{"formula": "BiAu₁₀La", "sg": "#47", "xc": "DFT-r2SCAN", "imaginary part of the interband dielectric function at 3 eV": 11, "imaginary part of the interband dielectric function at 5 eV": 6.1}
{"formula": "AlAg₃Sr₂", "sg": "#8", "xc": "DFT-r2SCAN", "V_zz at the Al nucleus [×10²¹ V/m²]": 1.21, "(V_xx − V_yy)/V_zz at the Al site": 0.64, "abs(C_Q) for Al [MHz]": 4.29, "Al NQR frequency ν_NQR (highest line) [MHz]": 1.20}
{"formula": "Zn₃AgBa₂", "sg": "#8", "xc": "DFT-r2SCAN", "color coordinate L*": 81, "CIELAB a*": -2, "CIELAB b*": -2, "chroma C*": 3}
{"formula": "AlGaN₂", "sg": "#122", "xc": "DFT-r2SCAN", "number of electrons in occupied 2p states per N atom": 4.4, "nitrogen 2p band centre (filled states only, valence band top at zero) [eV]": -2.44}
{"formula": "AgFeLa₄", "sg": "#15", "xc": "DFT-r2SCAN", "lanthanum 5d density of states at the Fermi energy per eV per lanthanum atom": 0.84, "lanthanum 4f density of states at the Fermi energy per eV per lanthanum atom": 0.089, "iron 3d density of states at the Fermi energy per eV per iron atom": 0.60, "silver 4d density of states at the Fermi energy per eV per silver atom": 0.055}
{"formula": "Zn₃Pd₁₃", "sg": "#38", "xc": "DFT-r2SCAN", "minimum palladium–zinc bond distance d_min [Å]": 2.63, "NN Pd–Pd separation [Å]": 2.69}
{"formula": "FeCo₃Ca₆O₁₂", "sg": "#5", "xc": "r2SCAN+U", "band-gap shift per unit pressure [meV/GPa]": -4.6, "calculated band gap volume deformation potential [eV]": 0.67, "calculated a_V (lowest direct gap) [eV]": 0.71, "d(log moment)/d(log volume)": 0.06, "bulk modulus (K) [GPa]": 144}
{"formula": "Ga₃CoNa₃O₈", "sg": "#166", "xc": "r2SCAN+U", "average spin moment m_s per Co site including the moments it induces [Bohr magnetons]": 1}
{"formula": "GaTlLi₂Se₄", "sg": "#82", "xc": "r2SCAN+rVV10", "electron effective mass m* [m₀]": 0.30}
{"formula": "Ru₅Zr₄Y", "sg": "#123", "xc": "DFT-r2SCAN", "formation energy from the elements [eV per atom]": -0.7}
{"formula": "MgTe₆O₁₃", "sg": "#148", "xc": "DFT-r2SCAN", "conduction-band density-of-states effective mass [m₀]": 5.1, "N_c at 300 K [cm⁻³]": 2.9e+20, "splitting between the lowest and second-lowest conduction bands [eV]": 0.05, "hole eff. mass [m₀]": 5.2, "density of states effective mass of holes [m₀]": 10, "effective DOS N_v (T = 300 K) [cm⁻³]": 8e+20}
{"formula": "WFeN₂", "sg": "#194", "xc": "r2SCAN+SOC", "MAE/V [MJ/m³]": 2.49, "E_MCA [meV per magnetic atom]": 0.61}
{"formula": "SnMg₂LaSi", "sg": "#107", "xc": "DFT-r2SCAN", "resistivity–mean free path product along the worst axis [×10⁻¹⁶ Ω m²]": 25.2}
{"formula": "EuReH9", "sg": "Cmcm", "xc": "DFT-r2SCAN", "m_e*[001] [m₀]": 0.62, "conduction-band effective mass along b [m₀]": 1.0, "electron effective mass m_e* along the a direction [m₀]": 1.8}
{"formula": "Rh₅Fe₂W", "sg": "#139", "xc": "DFT-r2SCAN", "single-crystal elastic constant C11 [GPa]": 380, "single-crystal elastic constant C12 [GPa]": 181, "single-crystal elastic constant C13 [GPa]": 202, "single-crystal elastic constant C33 [GPa]": 367, "single-crystal elastic constant C44 [GPa]": 158, "single-crystal elastic constant C66 [GPa]": 179}
{"formula": "Co₂ScGeC", "sg": "#63", "xc": "DFT-r2SCAN", "formation energy from the elements [eV per atom]": -0.4}
{"formula": "PaTa6Cl18", "sg": "R-3", "xc": "r2SCAN+rVV10", "net spin moment [μB per atom]": 0.0}
{"formula": "Co₅V₄", "sg": "#139", "xc": "DFT-r2SCAN", "calculated band gap [eV]": 0.0}
{"formula": "C₂₆H₃₈N₄O₈P₂", "sg": "#2", "xc": "r2SCAN+rVV10", "valence-band separation E_v1 − E_v2 [eV]": 0.25}
{"formula": "Al₂GaCa₂", "sg": "#12", "xc": "DFT-r2SCAN", "real part ε_1 of the complex permittivity for 633 nm light": 2.0, "imaginary part of the dielectric function at 633 nm": 22}
{"formula": "AgMgCr4Se8", "sg": "F-43m", "xc": "r2SCAN+SOC", "Ag orbital moment for magnetization along the a axis [Bohr magnetons]": 0.004, "Cr orbital moment for magnetization along the a axis [Bohr magnetons]": -0.009}
{"formula": "BiSn₂Ba", "sg": "#63", "xc": "r2SCAN+rVV10", "absorption cross section per unit volume of a small sphere in water from 400 to 700 nm [μm²/μm³]": 17, "absorption cross section per unit volume of a small sphere in water from 700 to 1350 nm [μm²/μm³]": 3.9}
{"formula": "CuCoTi₂", "sg": "#123", "xc": "DFT-r2SCAN", "J_s [T]": 0.018, "DOS spin polarization at E_F [%]": -26}
{"formula": "TcLa₆O₁₂", "sg": "#148", "xc": "DFT-r2SCAN", "in-plane (ab) hole effective mass [m₀]": 9.3, "c-axis hole effective mass [m₀]": 9.2}
{"formula": "Zn₂CuSrF₈", "sg": "#65", "xc": "DFT-r2SCAN", "conduction-band density-of-states effective mass [m₀]": 22, "N_c at 300 K [cm⁻³]": 2.5e+21, "ΔE to next CB (same spin) [eV]": 2.19, "opposite-spin CB edge relative to the overall CB minimum [eV]": 2.18, "hole eff. mass [m₀]": 4.2, "density of states effective mass of holes [m₀]": 7.2}
{"formula": "Ru₂ErSi₂", "sg": "#139", "xc": "DFT-r2SCAN", "erbium 5d density of states at the Fermi energy per eV per erbium atom": 0.53, "ruthenium 4d density of states at the Fermi energy per eV per ruthenium atom": 0.49, "silicon 3p density of states at the Fermi energy per eV per silicon atom": 0.17}
{"formula": "C₉H₉BN₆O₃", "sg": "#176", "xc": "r2SCAN+rVV10", "number of electrons in occupied 2p states per C atom": 2.6, "carbon 2p band centre (filled states only, valence band top at zero) [eV]": -5.47, "number of electrons in occupied 1s states per H atom": 0.6, "hydrogen 1s band centre (filled states only, valence band top at zero) [eV]": -6.94, "number of electrons in occupied 2p states per B atom": 1.1, "boron 2p band centre (filled states only, valence band top at zero) [eV]": -5.48}
{"formula": "LuTe₃", "sg": "#63", "xc": "r2SCAN+rVV10", "450 nm reflectance [%]": 26, "550 nm reflectance [%]": 51, "633 nm reflectance [%]": 65, "650 nm reflectance [%]": 66}
{"formula": "TcNa₂H₉", "sg": "#189", "xc": "r2SCAN shifted to the HSE06 gap", "long-wavelength limit of the optical refractive index n_∞": 1.83, "high-frequency relative permittivity": 3.35, "optical constant n at 589 nm": 1.87, "long-wavelength birefringence": 0.002, "birefringence Δn at 589 nm": 0.001, "Abbe number": 33}
{"formula": "Rb2Ac2ZrS6", "sg": "C2/m", "xc": "r2SCAN+rVV10", "minimum zirconium–sulfur bond distance d_min [Å]": 2.60, "minimum actinium–sulfur bond distance d_min [Å]": 2.96, "minimum rubidium–sulfur bond distance d_min [Å]": 3.31}
{"formula": "V4Mo3Rh", "sg": "Pmmm", "xc": "DFT-r2SCAN", "mean V Bader volume [Å³]": 10.4, "mean Mo Bader volume [Å³]": 17.5, "mean Rh Bader volume [Å³]": 18.7}
{"formula": "ReK₂Br₂Cl₄", "sg": "#12", "xc": "r2SCAN+rVV10", "number of electrons in occupied 3p states per K atom": 6.0, "potassium 3p band centre (filled states only, valence band top at zero) [eV]": -12.76, "number of electrons in occupied 5d states per Re atom": 5.0, "rhenium 5d band centre (filled states only, valence band top at zero) [eV]": -3.01, "number of electrons in occupied 4p states per Br atom": 5.4, "bromine 4p band centre (filled states only, valence band top at zero) [eV]": -2.30}